aqueous conversion of [Ni(C2H6O7P2)(H2O)4] (octahedral, triplet, ligand bound by 2 phosphoryl O, protonated at alcohol O and phosphoryl O ×2) to [Ni(C2H6O7P2)(H2O)5] (octahedral, triplet, ligand bound by 1 phosphoryl O, protonated at alcohol O and phosphoryl O ×2), balanced by liquid water; ligand, in any protonation state: 1-hydroxyethane-1,1-diphosphonate; PBE0-D3(BJ)/SMD//B3LYP-D4 with no outer waters (remark: not checked against measurements); standard Gibbs energy change (ΔG°, 25 °C) 19.4 kJ mol⁻¹
aqueous conversion of [SiO(C3H4O3)(OH)2]²⁻ (tetrahedral, singlet, ligand bound by 1 alcohol O) to [Si(C3H4O3)(OH)4]²⁻ (trigonal bipyramidal, singlet, ligand bound by 1 alcohol O), balanced by liquid water; ligand, in any protonation state: L-lactate; r2SCAN-D4/SMD//B3LYP-D4 with no outer waters (remark: not checked against measurements); standard Gibbs energy change (ΔG°, 25 °C) 12.5 kJ mol⁻¹
aqueous conversion of [Ti(C6H5O7)(OH)(H2O)2] (octahedral, singlet, ligand bound by 1 alcohol O and 2 carboxyl O, protonated at carboxyl O) to [Ti(C6H6O7)(OH)2(H2O)2] (octahedral, singlet, ligand bound by 1 alcohol O and 1 carboxyl O, protonated at carboxyl O ×2), balanced by liquid water; ligand, in any protonation state: citrate; ωB97M-V/SMD//B3LYP-D4 with 12 explicit outer waters and a learned potential's vibrations (remark: not checked against measurements; unsure by about 10 kJ/mol); standard Gibbs energy change (ΔG°, 25 °C) 5.0 kJ mol⁻¹
the aqueous conversion of [Cu(H2PO2)(H2O)5]⁺ (octahedral, doublet, ligand bound by 1 O) to [Cu(H2PO2)(H2O)4]⁺ (square pyramidal, doublet, ligand bound by 1 O), balanced by liquid water; ligand, in any protonation state: hypophosphite; r2SCAN-D4/SMD//B3LYP-D4 with no outer waters (remark: not checked against measurements); standard Gibbs energy change (ΔG°, 25 °C) 2.9 kJ mol⁻¹
aqueous conversion of [Zn(C3H2O4)(OH)(H2O)4]⁻ (octahedral, singlet, ligand bound by 1 carboxyl O) to [Zn(C3H2O4)(OH)(H2O)]⁻ (tetrahedral, singlet, ligand bound by 2 carboxyl O), balanced by liquid water; ligand, in any protonation state: malonate; ωB97M-V/SMD//B3LYP-D4 with 12 explicit outer waters and a learned potential's vibrations (remark: not checked against measurements; unsure by about 10 kJ/mol); standard Gibbs energy change (ΔG°, 25 °C) 3.0 kJ mol⁻¹
aqueous conversion of [Cd(C6H4N3)(H2O)5]⁺ (octahedral, singlet, ligand bound by 1 ring N) to [Cd(C6H4N3)(H2O)4]⁺ (trigonal bipyramidal, singlet, ligand bound by 1 ring N), balanced by liquid water; ligand, in any protonation state: benzotriazole; PBE0-D3(BJ)/SMD//B3LYP-D4 with no outer waters (remark: not checked against measurements); standard Gibbs energy change (ΔG°, 25 °C) 4.6 kJ mol⁻¹
the aqueous conversion of [Mg(HPO4)(H2O)5] (octahedral, singlet, ligand bound by 1 phosphoryl O, protonated at phosphoryl O) to [Mg(HPO4)(H2O)4] (octahedral, singlet, ligand bound by 2 phosphoryl O, protonated at phosphoryl O), balanced by liquid water; ligand, in any protonation state: phosphate; ωB97M-V/SMD//B3LYP-D4 with no outer waters (remark: not checked against measurements); standard Gibbs energy change (ΔG°, 25 °C) 8.1 kJ mol⁻¹
aqueous conversion of [Cu(C2H3O2)(H2O)5]⁺ (octahedral, doublet, ligand bound by 1 carboxyl O) to [Cu(C2H3O2)(H2O)4]⁺ (square pyramidal, doublet, ligand bound by 1 carboxyl O), balanced by liquid water; ligand, in any protonation state: acetate; r2SCAN-D4/SMD//B3LYP-D4 with no outer waters (remark: not checked against measurements); standard Gibbs energy change (ΔG°, 25 °C) -0.4 kJ mol⁻¹
the aqueous conversion of [Fe(NO2)(H2O)5]²⁺ (pentagonal bipyramidal, sextet, ligand bound by 2 O) to [Fe(NO2)(H2O)4]²⁺ (octahedral, sextet, ligand bound by 2 O), balanced by liquid water; ligand, in any protonation state: nitrite; PBE0-D3(BJ)/SMD//B3LYP-D4 with no outer waters (remark: not checked against measurements); standard Gibbs energy change (ΔG°, 25 °C) 13.6 kJ mol⁻¹
aqueous conversion of [Bi(C3H4N2)(H2O)7]³⁺ (dodecahedral, singlet, ligand bound by 1 ring N, protonated at ring N) to [Bi(C3H4N2)(H2O)6]³⁺ (pentagonal bipyramidal, singlet, ligand bound by 1 ring N, protonated at ring N), balanced by liquid water; ligand, in any protonation state: imidazole; r2SCAN-D4/SMD//B3LYP-D4 with no outer waters (remark: not checked against measurements); standard Gibbs energy change (ΔG°, 25 °C) 9.3 kJ mol⁻¹
aqueous conversion of [Ba(H3SiO4)(H2O)7]⁺ (dodecahedral, singlet, ligand bound by 1 OH, protonated at O ×2 and coordinated O) to [Ba(H3SiO4)(H2O)8]⁺ (capped square antiprismatic, singlet, ligand bound by 1 OH, protonated at O ×2 and coordinated O), balanced by liquid water; ligand, in any protonation state: silicate; LC-ωPBE-D3(BJ)/SMD//B3LYP-D4 with no outer waters (remark: not checked against measurements); standard Gibbs energy change (ΔG°, 25 °C) 9.9 kJ mol⁻¹
aqueous conversion of [MoOCl(OH)3(H2O)]⁻ (distorted octahedral, doublet) to [MoOCl(OH)3]⁻ (trigonal bipyramidal, doublet), balanced with H2O(l); r2SCAN-D4/SMD//B3LYP-D4 with no outer waters (remark: not checked against measurements); standard Gibbs energy change (ΔG°, 25 °C) -12.5 kJ mol⁻¹
the aqueous conversion of [Cd(C2H7NO)(H2O)4]²⁺ (octahedral, singlet, ligand bound by 1 alcohol OH and 1 amine N, protonated at coordinated alcohol O) to [Cd(C2H7NO)(H2O)3]²⁺ (trigonal bipyramidal, singlet, ligand bound by 1 alcohol OH and 1 amine N, protonated at coordinated alcohol O), balanced by liquid water; ligand, in any protonation state: ethanolamine; r2SCAN-D4/SMD//B3LYP-D4 with no outer waters (remark: not checked against measurements); standard Gibbs energy change (ΔG°, 25 °C) 14.1 kJ mol⁻¹
aqueous conversion of [Cr(C2H4O7P2)(H2O)4]⁻ (octahedral, quartet, ligand bound by 2 phosphoryl O, protonated at alcohol O) to [Cr(C2H4O7P2)(H2O)3]⁻ (octahedral, quartet, ligand bound by 1 alcohol O and 2 phosphoryl O, protonated at phosphoryl O), balanced by liquid water; ligand, in any protonation state: 1-hydroxyethane-1,1-diphosphonate; LC-ωPBE-D3(BJ)/SMD//B3LYP-D4 with no outer waters (remark: not checked against measurements); standard Gibbs energy change (ΔG°, 25 °C) 1.8 kJ mol⁻¹
aqueous conversion of [Sb(C6H6O7)(OH)(H2O)] (square pyramidal, singlet, ligand bound by 1 alcohol O and 2 carboxyl O, protonated at carboxyl O ×2) to [Sb(C6H6O7)(OH)(H2O)2] (square pyramidal, singlet, ligand bound by 1 alcohol O and 1 carboxyl O, protonated at carboxyl O ×2), balanced by liquid water; ligand, in any protonation state: citrate; ωB97M-V/SMD//B3LYP-D4 with 12 explicit outer waters and a learned potential's vibrations (remark: not checked against measurements; unsure by about 10 kJ/mol); standard Gibbs energy change (ΔG°, 25 °C) 25.0 kJ mol⁻¹
aqueous conversion of [Hf(C2H5O7P2)(OH)(H2O)3] (pentagonal bipyramidal, singlet, ligand bound by 3 phosphoryl O, protonated at alcohol O and phosphoryl O) to [Hf(C2H5O7P2)(OH)(H2O)4] (dodecahedral, singlet, ligand bound by 3 phosphoryl O, protonated at alcohol O and phosphoryl O), balanced by liquid water; ligand, in any protonation state: 1-hydroxyethane-1,1-diphosphonate; PBE0-D3(BJ)/SMD//B3LYP-D4 with no outer waters (remark: not checked against measurements); standard Gibbs energy change (ΔG°, 25 °C) 11.1 kJ mol⁻¹